First-principles data

crystal & system & theory & remark & length of the shortest silicon–nitrogen bond [Å] & d$_{max}$(Si–N) [Å] & Si–C(ads) bond length [Å] \\
\hline
F- and NH-terminated amorphous Si$_{3}$N$_{4}$ (4.3 and 4.3 per nm², respectively) & surface Si atom (bonded to 3 N, and to C of the adsorbate; 2.2 Å below the adsorbate-free surface's top heavy atom) beside reacted CO (inserted into a surface Si-N bond), coverage 0.86 per nm² & r2SCAN+rVV10 & one small patch, and a learned potential made the glass; the surface is metastable, as it has a lower form; other products may be lower & 1.70 & 1.72 & 1.90 \\